crystal, space group, system, functional, remark, "κph (T = 300 K, n_def = 1 × 10¹⁷ cm⁻³) [W/mK]", "lattice thermal conductivity κL (300 K, 1e18 defects/cm³) [W/mK]", phonon thermal conductivity at 300 K and a defect density of 1 × 10¹⁹ cm⁻³ [W/mK], 300 K lattice thermal conductivity at a defect density of 1E20 cm-3 [W/mK]
3C-SiC, "F-43m, no. 216", "K substitutional on C, +3 charge state, excluding phonon scattering by free carriers", PBEsol (partly with r2SCAN force constants) + T-matrix and Boltzmann transport, "the same calculation in r2SCAN missed its lab check on dopants that give free carriers; the defect's scattering is probably a little low; may not be converged in the phonon mesh; from a small supercell, whose images affect the defect strongly", 481, 466, 382, 188